DFT results

1. the aqueous cleavage of the Si-P bond of SiH2(OH)-PH2 (a cluster model of phosphorus-doped silicon) by HF with H3O⁺, 3 further explicit waters, etchant at 1 mol/L, its parts already together, associative path: LC-ωPBE-D3(BJ)/SMD//B3LYP-D4 (remark: this method missed its lab check; the change with temperature is unreliable) per-bond log10 TST rate (rate in s⁻¹) for 1 M preassociated etchant at T = 80 °C 3.9